DFT results

With PBE+D3(BJ), we obtain for a two-dimensional structure of ZrTe2 (space group P-3m1) (1 layer) a density of states N(E) averaged over approximately E_F ± 0.2 eV of 0.339 states/eV per atom.